tetragonal InAlP2 (indium aluminum phosphide) (P-4m2), Er replacing In
functional: HSE06 hybrid DFT
Er–P nearest-neighbour bond length for charge 0: 2.64 angstrom
Er off-site displacement, q = 0: 0.02 angstrom

cubic InAl3P4 (indium aluminum phosphide) (P-43m), Er replacing In, an ordered alloy
functional: r2SCAN meta-GGA
Er–P nearest-neighbour bond length for charge 0: 2.63 angstrom
Er off-site displacement, q = 0: 0.02 angstrom